HSE06 hybrid DFT predicts that Pd$_2$PtZn$_2$O$_8$ [#12] (remark: doubtful: it includes the strain energy of another functional's geometry) has a mixing enthalpy with respect to C2/m Pd$_3$Zn$_2$O$_8$ and C2/m Pt$_3$Zn$_2$O$_8$ of -0.728 meV/atom.